SevenNet-0 (machine-learned potential) run on RbKDy2S4 in C2/m, monoclinic, -2% biaxial strain parallel to (001) finished: volume = 26.3 Å³ per atom
PBEsol run on Ta2InSnS4 in P-6m2, -0.75% uniaxial strain along [0001] finished: volume = 20.3 Å³ per atom
PBE run on MgY2S4 in P-6m2, hexagonal, with the lattice vectors of MgY2Se4 (remark: without LO-TO splitting) finished: maximum zone-center phonon frequency (no LO-TO splitting) = 368 cm^-1
PBEsol run on SrMnSbF in P4/nmm, tetragonal, +1.5% strain applied along the [001] axis finished: net spin moment = 0.00 μB per atom
PBE+D3(BJ) run on Sn3S5Se in P3m1, trigonal finished: calculated direct gap Eg,dir = 1.210 eV
PBE+D3(BJ) run on PbSiN2 in P3m1, trigonal finished: lowest ω_opt(Γ) (< 0 if imaginary) = 120.0 cm^-1
HSE06@PBE run on MgGeSi2O7 in C2, monoclinic, with the lattice vectors of MgSnSi2O7 finished: calculated energy band gap = 4.38 eV
HSEsol run on GaSe, freestanding sheet, uniaxially strained by +1.6% along a shortest lattice vector finished: calculated energy band gap = 2.86 eV
PBEsol+SOC run on Ta6WC7 in C2/m, monoclinic finished: calculated energy band gap = 0.00 eV
PBEsol run on Ga3Al3N3As2P in P31m, trigonal, -3.6% biaxial strain in (0001), no Poisson relaxation finished: average nearest-neighbor distance = 2.016 Å, minimum first-shell distance around As = 2.308 Å, first-shell As bond distance (max.) = 2.389 Å
PBE+U run on SrVGeO5 in C2/c, monoclinic finished: ΔEf = -2.67 eV atom⁻¹
PBE run on Sn4N4Cl3Br, freestanding sheet, with the lattice vectors of Ti4N4Cl3Br (remark: doubtful) finished: electron affinity χ = 4.25 eV